An ordered substitutional alloy with Sn occupying 1/16 of the Ru sites in Ru (ruthenium metal) (space group P6$_{3}$/mmc) (neutral Ru$_{15}$Sn supercell, space group P$\bar{6}$m2, uniaxial tension along [0001], all other stress components relaxed) was studied in r2SCAN (remark: run without spin, though a magnetic state lies lower at the highest stress), where its true axial stress σ$_{t}$ under 11.2% tensile strain equals 31.4 GPa, its true axial stress σ$_{t}$ under 12.5% tensile strain equals 31.1 GPa, its true axial stress σ$_{t}$ under 15% tensile strain equals 30.6 GPa and its true axial stress σ$_{t}$ under 17.5% tensile strain equals 29.1 GPa.